Computed values

Formula, System, Method, Remark, Result
gaseous GaMe2(O2CH), name: (formato)dimethylgallium, ωB97X-D3(BJ), -, centre-to-ligand Ga–C distance 1.952 Å; centre-to-ligand Ga–O distance 2.055 Å; ∠C–Ga–C 134 deg; angle between the Ga–C and Ga–O bonds 109 deg; ∠O–Ga–O 64 deg
P21/c monoclinic phase of ZrO2 with Ni dopants at 6.25% of cation sites and charge-neutralizing O vacancies at 3.12% of sites, "zero stress, one Zr30Ni2O62 special quasirandom structure (SQS)", HSE, not checked against measurements, shortest lattice parameter of the pseudocubic cell 5.154 Å; intermediate edge length of the pseudocubic cell 5.178 Å; longest pseudocubic lattice constant 5.319 Å
pseudomorphic aluminum on palladium (110), -, GGA-PBEsol, the same calculation in r2SCAN+rVV10 missed its lab check on wetting, "ΔE_f (ML 1) per atom vs. unstrained bulk metal, negative for wetting -2.18 eV; energy change per atom on transferring metal from its unstrained bulk to monolayer 2 0.03 eV; energy change per atom on transferring metal from its unstrained bulk to monolayer 3 -0.19 eV; first-monolayer wetting energy per unit area relative to the bulk metal (negative = wetting) -3.28 J/m²; mean adatom binding energy in the first ML, gas-phase atom reference (positive = bound) 5.98 eV; first-monolayer subsurface energy relative to the surface overlayer, per atom (negative if burial is favoured) -0.14 eV"
a-SiO2 (4.1 OH/nm²), "reaction O-H* + HfI4 → O-HfI3* + HI, 1.45 nm² periodic slab model", ωB97M-V//r2SCAN+rVV10, r2SCAN+rVV10 missed its lab check on barriers; one patch of a glass that a learned potential made; the slab has a lower form, TS energy relative to separated reactants -0.83 eV